| formula | space group | system | theory | E_f [eV/atom] |
|---|---|---|---|---|
| MgTiN₂ | P6₃/mmc, No. 194 | - | r²SCAN+rVV10 | -1.43 |
| Zr₈C₄N₄H | Imm2, No. 44 | NM calculation | r2SCAN | -1.34 |
| Li₂AgGaSiS₅ | P2₁, No. 4 | - | HSE06 | -0.96 |
| V₂CP₂ | P6₃/mmc, No. 194 | - | PBEsol | -0.56 |
| Li₃Cu₃MgTe₄ | R3m, No. 160 | - | r²SCAN+rVV10 | -0.66 |
| RbKHg2F6 | Pmc21 | - | r²SCAN+rVV10 | -2.20 |
| Sr₁₁Pb₄Ti₁₀O₃₅ | P1, No. 1 | - | r2SCAN | -3.10 |
| Ra3Ge4Se | I4/mcm | - | r2SCAN | -0.99 |
| Mn₂₃V₂O₅₀ | R3̄, No. 148 | - | r²SCAN+U+rVV10 | -1.81 |
| CaTa₂O₆ | P3̄1m, No. 162 | - | r2SCAN | -3.25 |
| ThRu3 | Cmcm | - | r2SCAN | -0.13 |
| Ca₅Pd₂Ga | I4/mcm, No. 140 | - | r2SCAN | -0.56 |
| Ti₆Sn₂O | I4/mmm, No. 139 | - | r2SCAN | -0.88 |
| W₂O₇ | R3, No. 146 | - | r2SCAN | -2.03 |
| Ag₇MnGaSn₃Te₄Se₈ | P1, No. 1 | - | r²SCAN+rVV10 | -0.28 |
| WNiSi | Pnma, No. 62 | - | r2SCAN | -0.35 |
| Cs2(SH)(SeH) | P4/m | - | r²SCAN+rVV10 | -0.93 |
| Pd3Be2I | I4/mmm | - | r2SCAN | -0.49 |
| Ti12GeW2O32 | C2 | - | r²SCAN+rVV10 | -3.07 |
| FeSiTe3 | R-3 | - | r²SCAN+rVV10 | -0.04 |
| Si₂(CN₂)N₂ | P4₂/m, No. 84 | - | r2SCAN | -0.69 |
| Na₃Li₃Sb₂ | P3̄m1, No. 164 | - | r²SCAN+rVV10 | -0.65 |
| NaNb4C3S2 | P-3m1 | - | r2SCAN | -0.92 |
| Sc₂Hf₃ | Cmcm, No. 63 | - | r2SCAN | 0.01 |